Simulation summary

Ta3N5 glass, reaction Ta-N + CH3OH → Ta-OCH3 + H-N of one molecule with one Ta-N bond, for one 1.98 Å Ta–N bond chosen for its low-energy transition state, attacked Ta coordinated by 5 N, leaving N by 3 Ta, Ta–N–Ta angles 95° and 159° to that bond / PBE0-D3(BJ) on r²SCAN+rVV10 geometries (remark: a learned potential made the glass) / calculated band gap at Γ of the host cell before the molecule is added 3.08 eV / calculated Γ-point band gap of the supercell in the pre-reaction complex 2.69 eV
ZrO2 glass, reaction Zr-O + CH3OH → Zr-OCH3 + H-O of one molecule with one Zr-O bond, one typical reaction site, bond length 2.38 Å, first shell of the attacked Zr: 6 O, of the leaving O: 4 Zr at 86°, 92° and 92° to the bond / PBE0-D3(BJ) on r²SCAN+rVV10 geometries (remark: a learned potential made the glass) / calculated band gap at Γ of the host cell before the molecule is added 5.95 eV
Ga2O3 glass, reaction Ga-O + H2 → Ga-H + H-O of one molecule with one Ga-O bond, a single typical 1.92 Å bond between the attacked Ga (bound to 5 O) and the leaving O (bound to 3 Ga, angles to the bond 113° and 115°) / r²SCAN+rVV10 (remark: a learned potential made the glass) / calculated band gap at Γ of the host cell before the molecule is added 2.53 eV / calculated Γ-point band gap of the supercell in the pre-reaction complex 2.61 eV
low-k organosilicate glass (SiCOH) with a 1:1 CH3:Si ratio (Si22C22O33H66 supercell), reaction Si-O + H2S → Si-SH + H-O of one molecule with one Si-O bond, at a typical Si–O–Si linkage of 149°, breaking bond 1.61 Å, target Si bonded to 3 O and 1 C, leaving O to 2 Si / PBE0-D3(BJ) on r²SCAN+rVV10 geometries (remark: the glass is a bond-switching model) / calculated band gap at Γ of the host cell before the molecule is added 7.60 eV / calculated Γ-point band gap of the supercell in the pre-reaction complex 7.13 eV / calculated cell bandgap at the Γ point after the reaction 7.19 eV
La2Si2O7 glass, reaction Si-O + HF → Si-F + H-O of one molecule with one Si-O bond, single site picked for low TS energy, d(Si–O) = 1.61 Å, attacked Si coordination 4 O, leaving O coordination 1 Si + 2 La, angles to the bond at that O = 121°, 125° / PBE0-D3(BJ) on r²SCAN+rVV10 geometries (remark: a learned potential made the glass) / calculated band gap at Γ of the host cell before the molecule is added 6.96 eV / calculated Γ-point band gap of the supercell in the pre-reaction complex 7.03 eV
Zr2Al2O7 glass, reaction Zr-O + H2 → Zr-H + H-O of one molecule with one Zr-O bond, for a single typical 2.21 Å bond, target Zr 7-fold coordinated by O, leaving O attached to 2 Al and 1 Zr at 97° and 139° to the bond / PBE0-D3(BJ) on r²SCAN+rVV10 geometries (remark: a learned potential made the glass; the attacked bond doesn't fully break) / calculated cell bandgap at the Γ point after the reaction 5.76 eV
Hf2Si2O5N2 glass, reaction Si-N + HCl → Si-Cl + H-N of one molecule with one Si-N bond, one typical site, r(Si–N) = 1.72 Å, CN of attacked Si = 2 O + 2 N, CN of leaving N = 3 Si, θ(Si–N–Si) = 109°, 128° from the reacting bond / r²SCAN+rVV10 (remark: a learned potential made the glass) / calculated band gap at Γ of the host cell before the molecule is added 3.23 eV / calculated Γ-point band gap of the supercell in the pre-reaction complex 3.36 eV
GeS2 glass, reaction Ge-S + NH3 → Ge-NH2 + H-S of one molecule with one Ge-S bond, one bond selected for low ETS, r = 2.15 Å, CN(attacked Ge) = 3 S, CN(leaving S) = 2 Ge, θ(Ge–S–Ge) = 105° / PBE0-D3(BJ) on r²SCAN+rVV10 geometries (remark: a learned potential made the glass) / calculated band gap at Γ of the host cell before the molecule is added 2.79 eV / calculated Γ-point band gap of the supercell in the pre-reaction complex 3.15 eV / calculated cell bandgap at the Γ point after the reaction 3.54 eV
HfSiO4 glass, reaction Si-O + NH3 → Si-NH2 + H-O of one molecule with one Si-O bond, one bond selected for low ETS, r = 1.6 Å, CN(attacked Si) = 4 O, CN(leaving O) = 2 Si, θ(Si–O–Si) = 130° / PBE0-D3(BJ) on r²SCAN+rVV10 geometries (remark: a learned potential made the glass) / calculated band gap at Γ of the host cell before the molecule is added 6.72 eV / calculated Γ-point band gap of the supercell in the pre-reaction complex 6.77 eV
Si30B8O72 model of borosilicate glass with four B for every 15 Si, reaction Si-O + HCl → Si-Cl + H-O of one molecule with one Si-O bond, attack at the Si of one SiO4 unit, 1.62 Å bond taken as typical, leaving O shared by 2 Si with a bridging angle of 130° / PBE0-D3(BJ) on r²SCAN+rVV10 geometries (remark: the glass is a bond-switching model; the highest of 2 saddles) / calculated gamma-point energy gap of the simulation cell at the TS geometry 7.61 eV
InGaZnO4 glass, reaction Ga-O + HBr → Ga-Br + H-O of one molecule with one Ga-O bond, for cleavage of one typical Ga–O bond of length 1.84 Å, Ga center bound to 4 O, departing O bound to 2 Ga and 1 Zn, angles at O of 118° and 122° to the bond / PBE0-D3(BJ) on r²SCAN+rVV10 geometries (remark: a learned potential made the glass) / calculated band gap at Γ of the host cell before the molecule is added 3.24 eV
borophosphosilicate glass with three B and two P to 14 Si (modelled as Si28B6P4O75), reaction B-O + HBr → B-Br + H-O of one molecule with one B-O bond, at one 1.35 Å bond picked for a low product, with the attacked B bonded to 3 O, and the leaving O to 1 B and 1 Si at an angle of 134° to the bond / PBE0-D3(BJ) on r²SCAN+rVV10 geometries (remark: the glass is a bond-switching model; the attacked bond doesn't fully break) / calculated gamma-point energy gap of the simulation cell at the TS geometry 6.17 eV / calculated cell bandgap at the Γ point after the reaction 6.84 eV
As2Se3 glass, reaction As-Se + NH3 → As-NH2 + H-Se of one molecule with one As-Se bond, attack at the As of one AsSe3 unit, 2.41 Å bond taken as typical, leaving Se shared by 2 As with a bridging angle of 94° / PBE0-D3(BJ) on r²SCAN+rVV10 geometries (remark: a learned potential made the glass; a higher saddle may lie on the way) / calculated gamma-point energy gap of the simulation cell at the TS geometry 2.53 eV
WO3 glass, reaction W-O + HCl → W-Cl + H-O of one molecule with one W-O bond, one bond selected for low E_product, r = 1.76 Å, θ(W–O–W) = 126°, nearest neighbors of attacked W: 5 O, of leaving O: 2 W / PBE0-D3(BJ) on r²SCAN+rVV10 geometries (remark: a learned potential made the glass; its cells are open ones, with large voids) / calculated band gap at Γ of the host cell before the molecule is added 4.34 eV
sp²-bonded amorphous BN, reaction B-N + HBr → B-Br + H-N of one molecule with one B-N bond, a single typical 1.48 Å bond between the attacked B (bound to 3 N) and the leaving N (bound to 3 B, angles to the bond 105° and 108°) / PBE0-D3(BJ) on r²SCAN+rVV10 geometries (remark: the glass is a bond-switching model; the highest of 3 saddles) / calculated gamma-point energy gap of the simulation cell at the TS geometry 4.33 eV
amorphous Y2O3, reaction Y-O + HCl → Y-Cl + H-O of one molecule with one Y-O bond, at one 2.16 Å bond picked as typical, with the attacked Y bonded to 5 O, and the leaving O to 4 Y at angles of 103°, 116° and 137° to the bond / PBE0-D3(BJ) on r²SCAN+rVV10 geometries (remark: a learned potential made the glass) / calculated band gap at Γ of the host cell before the molecule is added 6.05 eV